DFT results

| Formula | Symmetry | Theory | Magnetic moment [μB/atom] | lab value |
|---|---|---|---|---|
| lithium manganese zirconium selenide LiMn2ZrSe6 | P-3m1 | r2SCAN+rVV10 | 0.70 | - |
| Y-Sc-Al compound Y2ScAl | P4/mmm | DFT-r2SCAN | 0.00 | - |
| Cr2Mo4Ge3C3 | C2/c | DFT-r2SCAN | 0.00 | - |
| Co3RuS8 | R-3 | DFT-r2SCAN | 0.25 | - |
| lanthanum nickel antimonide La10NiSb5 | Pmc2_1 | r2SCAN+rVV10 | 0.15 | - |
| Sr3Co2RhO9 | C2 | r2SCAN+U | 0.00 | - |
| magnesium cobalt fluoride MgCoF6 | R-3 | r2SCAN+U | 0.00 | - |
| Co3Pt | I4/mmm | DFT-r2SCAN | 1.56 | - |
| yttrium aluminum antimonide Y10Al3Sb3 | P-62m | DFT-r2SCAN | 0.06 | - |
| Ti-Mo-Cr compound TiMo2Cr | F-43m | DFT-r2SCAN | 0.00 | - |
| zinc nickel tin fluoride ZnNiSnF6 | P312 | r2SCAN+U | 0.00 | - |
| manganese(II) arsenate (Mn3(AsO4)2) | P2_1/c | r2SCAN+U | 0.38 | - |
| CaZrFe4Si4 | P4/mmm | DFT-r2SCAN | 0.98 | - |
| MgGe4V8O16F8 | P1 | r2SCAN+U | 0.00 | - |
| Fe-Mn-Ga compound Fe2MnGa | I4/mmm | DFT-r2SCAN | 2.26 | - |
| cobalt gallium rhodium oxide CoGaRhO4 | P4_122 | r2SCAN+U | 0.00 | - |
| α″-Fe8N | - | DFT-r2SCAN | 2.34 | saturation moment per atom = 2.49 μB (α″, at unit-cell volume 205.8 A3) |
| CuMg5Ni2O8 | P4/mmm | r2SCAN+U | 0.00 | - |
| barium calcium cobalt nitride BaCaCoN2 | C2/m | DFT-r2SCAN | 0.00 | - |
| EuGaN | P4/nmm | DFT-r2SCAN | 0.00 | - |
| Ti3NSe3 | P2_1/m | DFT-r2SCAN | 0.00 | - |
| ScNbSi | P4/nmm | DFT-r2SCAN | 0.20 | - |
| potassium copper manganese bromide KCuMn2Br8 | P-3 | r2SCAN+U+rVV10 | 0.67 | - |
| La3Mo14O30 | P1 | r2SCAN+U | 0.00 | - |
| rhodium plutonium oxide Rh3PuO6 | Cmmm | DFT-r2SCAN | 0.00 | - |
| Pb8Fe3F24 | P-1 | r2SCAN+U | 0.17 | - |
| Yb5Si3O12S | P63/m | DFT-r2SCAN | 0.18 | - |
| Zn2Cr5P6O24 | P-1 | r2SCAN+U | 0.00 | - |
| L12 Mn3Sb | Pm-3m | DFT-r2SCAN | 0.79 | - |
| calcium iridium bromide CaIrBr6 | C2/m | r2SCAN+rVV10 | 0.12 | - |
| MnNiRuZn | P4mm | DFT-r2SCAN | 0.86 | - |
| Ba-Pd-Ga-Al compound BaPdGaAl | R3m | DFT-r2SCAN | 0.16 | - |